Simulation summary

At the DFT (r2SCAN) level, a film with its surfaces parallel to the (0001) planes of Ni (ca. 12 Å thick, outermost nickel exchanged for gold) shows a work function of 4.97 eV.
At the DFT (PBEsol) level, Ti₄VCN₄ (001) (No. 71) (14.9 Å thick film) shows a work function of 3.39 eV.